Computed values

## cassiterite (SnO$_2$), Al-for-Sn substitution ($\mathrm{Al_{Sn}}$)
DFT (r2SCAN) results
remark: this charge state isn't settled
Bader charge of the Al atom (defect charge +3): 2.60 e